Calculated properties

LiYCu4 intermetallic [F-43m, cubic] | DFT-PBEsol | lattice constant a 7.049 Å
ordered Ga0.5Al0.5N (010) [Cm, monoclinic], 7.9 Å film | DFT-PBEsol | electron affinity 3.66 eV
NiCuAl2 [P4/mmm] | DFT-PBEsol | volume 12.3 Å³/atom
MgBi [P-6m2] | DFT (LDA) | density of states within about 0.2 eV of the Fermi level 0.504 states/eV per atom
silver copper oxide (AgCu3O2) [R-3m, rhombohedral], (0001) slab, 9.4 Å film | DFT (LDA) | ionization energy 5.90 eV
lanthanum manganese silicide (LaMn2Si2) [I4/mmm, tetragonal], (101) slab, 11.1 Å film | DFT-PBEsol | work function 4.62 eV
GdN, (001) film, about 12 Å thick, with Y for the outermost Gd | DFT-PBE | largest spin moment on one atom 6.936 μB
bismuth scandium indium nitride (BiSc2InN4) [P4/mmm, tetragonal], neutral Vac(Bi) center, 32-atom cell | DFT-PBEsol | mean outward shift of the defect site's first shell of neighbours 0.046 Å | largest shift of a host atom 0.117 Å